DFT results

With optB88-vdW, we obtain for rhenium replacing scandium (Re_Sc) in NaCl-type scandium monosulfide (1 in every 16 substituted) an electronic density of states near the Fermi level (within about 0.4 eV) of 0.523 states/eV per atom.
Calculations on a neutral scandium-on-indium antisite (Sc_In) (site 2 of 2) in ordered Sc0.625In0.25Al0.125N (#10) (32-atom supercell, elemental reference states) with DFT (r2SCAN) yield a formation energy E_f of -4.6 eV.
Calculations on chlorine replacing sulfur (Cl_S) (site 2 of 2) in ZnIn2S2Se2 (#1) (1 in every 10 substituted) with r²SCAN+D3(BJ)-ATM (remark: doubtful: it includes the strain energy of another functional's geometry) yield a substitution energy E_sub of 0.9 eV.
With DFT (PBEsol), we obtain for SrRh2 (#194) an E_f of -0.2 eV/atom.